DFT results

1. zinc-blende GaN, wavelength: 193: HSE06 real part of the complex refractive index at 193 nm from HSE06 bands 2.66, birefringence at 193 nm from the HSE06 band structure 0.000
2. rutile FeF2 (P42/mnm), wavelength: 193: HSE06 real part of the complex refractive index at 193 nm from HSE06 bands 1.71, birefringence at 193 nm from the HSE06 band structure 0.074
3. Fe3Li2F8 (C2/m), wavelength: 193: HSE06 real part of the complex refractive index at 193 nm from HSE06 bands 1.53, birefringence at 193 nm from the HSE06 band structure 0.020